Simulation summary

PbCdSe2 [P-4m2, no. 115]
functional: r²SCAN
remark: without LO-TO splitting
top optical phonon: 175 cm-1

KYS2 [R-3m], +1% biaxial strain in the (11-20) plane
functional: HSE06
calculated smallest direct gap: 4.069 eV
energy relative to the unstrained cell: 1.532 meV/atom
mean in-plane stress, positive in tension: 0.937 GPa